First-principles data

compound	system	functional	remark	result
wurtzite GaN with 8.33% B on the cation sublattice	(0001) film, +1% epitaxial strain, one Ga44B4N48 SQS supercell	r2SCAN+rVV10	this method missed its lab check	optical permittivity perpendicular to c 5.46; optical permittivity along c 5.54
gas-phase dissociative ionization e⁻ + GaCl(NMe3) → Ga(NMe3)⁺ + Cl + 2 e⁻	-	PBE0-D3(BJ)//ωB97X-D3(BJ)	not checked against measurements	thermochemical threshold energy at 0 K 9.53 eV